According to LAK, ordered In₀.₅Al₀.₅N in I-42d (remark: doubtful: it includes the strain energy of another functional's geometry) has an energy relative to the Cm structure of -55.27 meV/atom.

At the PBE level, Sc3Ga2AlN6 in P3m1 (+3% biaxial strain in the (0001) plane, other dimensions held) shows a mean distance to the nearest neighbour of 2.030 Å, a shortest distance from N to its first shell of neighbours of 1.932 Å and a longest distance from N to its first shell of neighbours of 2.182 Å.